Computed values

MgCoAs (Pnma, orthorhombic), (110) facet, 8.4 Å thick by r²SCAN+rVV10 (remark: doubtful) → net spin moment 0.27 Bohr magnetons per atom
Fe$_{7}$Ir (I4/mmm, tetragonal), (100) facet, 4.0 Å thick by DFT (r2SCAN) → net spin moment 2.68 Bohr magnetons per atom
MnFe$_{2}$Pt (I4/mmm, tetragonal), (100) facet, 7.2 Å thick by DFT (r2SCAN) (remark: not the ground state) → net spin moment 2.61 Bohr magnetons per atom
Mn$_{2}$SnS$_{6}$ (C2/m, monoclinic), 2D form, 1L by r²SCAN+rVV10 → net spin moment 0.67 Bohr magnetons per atom
K2MnI5 (I4mm) by TM → net spin moment 0.50 Bohr magnetons per atom
MnIr2Ni6 (P-1) by DFT (LDA) (remark: not the ground state) → net spin moment 0.32 Bohr magnetons per atom
Tb$_{2}$Co$_{2}$Al (Immm, orthorhombic), (100) facet, 8.1 Å thick by DFT-PBEsol → net spin moment 2.44 Bohr magnetons per atom
Co$_{2}$V$_{2}$O$_{7}$ (C2/m, monoclinic), (010) facet, 12.7 Å thick by DFT (r2SCAN) → net spin moment 0.55 Bohr magnetons per atom
Pt$_{2}$Co$_{3}$Ni$_{2}$Al$_{7}$ (P2/m, monoclinic) by DFT-PBEsol → net spin moment 0.12 Bohr magnetons per atom
LaCo$_{2}$AsN (Cmcm, orthorhombic) by DFT (r2SCAN) → net spin moment 0.62 Bohr magnetons per atom
Ti$_{2}$CuAl$_{3}$ (P6$_{3}$/mmc, hexagonal) by DFT (LDA) → net spin moment 0.04 Bohr magnetons per atom
RbCrVCl$_{6}$, (11$\bar{2}$0)-cut slab, approx. thickness 9 Å, I instead of the outermost Cl by SOGGA → net spin moment 0.67 Bohr magnetons per atom